With DFT (PBEsol), we obtain for the V_Pd (q = 0) defect (next to 10 Pd and 3 Si) in Pd₅Si in Cmcm (36-atom supercell, Pd-rich conditions) a formation energy of 1.62 eV. With r2SCAN meta-GGA, we obtain for a neutral Si-on-Ge antisite (site 1 of 2) in GeSi7 in R3m (48-atom cell, Ge-rich) a formation energy of -0.05 eV. With DFT (PBEsol), we obtain for the V_Zn (q = 0) defect (site 2 of 3) in Zn₆CdPbSe₈ in P4̄2m (supercell size: 32 atoms, reference: pure elements) a formation energy of 1.50 eV. With HSE06 hybrid DFT, we obtain for a neutral Al vacancy in Pt2Pd5Al in Pbam (32-atom cell, from the pure elements) (remark: doubtful: it includes the strain energy of another functional's geometry) a formation energy of 4.43 eV. Calculations on the Mg_Zn (q = 0) defect in ordered Mg₀.₅Zn₀.₅Rh in P4/mmm (supercell size: 32 atoms, reference: pure elements) with DFT (PBEsol) yield a formation energy of 0.02 eV. Calculations on a neutral Pt vacancy (site 1 of 4) in Pt4SSe5Te2 in P1 (24-atom cell, from the pure elements) with rev-vdW-DF2 (remark: doubtful: it includes the strain energy of another functional's geometry) yield a formation energy of 2.35 eV. With DFT (PBEsol), we obtain for the Agᵢ (q = 0) defect in ZnAgSr₂ in P4/mmm (supercell size: 32 atoms, reference: pure elements) a formation energy of 0.75 eV. With rev-vdW-DF2, we obtain for the Cᵢ (q = 0) defect in PtRh₃La₂P₄ in C222 (supercell size: 30 atoms, reference: pure elements) (remark: doubtful: it includes the strain energy of another functional's geometry) a formation energy of 2.51 eV. With DFT (PBEsol), we obtain for the V_Ga (q = 0) defect (site 2 of 5) in Ga₅InAs₅Sb in Pm (supercell size: 24 atoms, reference: pure elements) (remark: doubtful) a formation energy of 2.91 eV. Calculations on the V_F (q = 0) defect (4-fold site) in NbNaRb₂OF₅ in I4mm (supercell size: 30 atoms, reference: pure elements) with r2SCAN meta-GGA yield a formation energy of 6.34 eV. With r2SCAN meta-GGA, we obtain for the Mo_Ni (q = 0) defect (site 2 of 2) in Ni₂PtMo in Pnma (supercell size: 32 atoms, reference: pure elements) a formation energy of 0.56 eV. Calculations on a neutral Al vacancy (site 1 of 3) in In4Al3Sb7 in Cm (42-atom cell, from the pure elements) with r2SCAN meta-GGA (remark: doubtful) yield a formation energy of 2.73 eV.